interstitial N in a TaN(001)/a-Al₂O₃/TaN(001) stack with an excess of 4.8 O per nm², in the outermost electrode plane at interface 1, 8.0×10¹³ cm⁻² by r²SCAN (remark: one site in one model; another form of the defect shifts it differently; only its sign was checked against measurements) => shift of the electron barrier (positive if the effective work function rises) 0.17 eV
amorphous mixed oxide of indium, gallium and zinc in the atomic proportions 1:4:1, Ga atom (neighbours O at 1.83, 1.96, 1.98 and 2.05 Å; H at 1.67 Å; nearest metal Zn at 2.99 Å; 1.67 Å from the defect) at an O vacancy holding one H (charge -1; as H on metal; the missing O was bonded to 3 Ga; nearest metals Ga at 1.8 Å, Ga at 2.0 Å, Ga at 2.3 Å, In at 2.8 Å and Ga at 2.9 Å) by LAK on r2SCAN geometries (remark: such values missed their lab check; a learned potential made the glass; metals trap two of the electrons, and in HSE06 such forms are almost never as stable as charge +1; includes a lasting rearrangement of the glass) => quadrupole coupling C_Q of ⁷¹Ga -13.1 MHz, field-gradient asymmetry η 0.28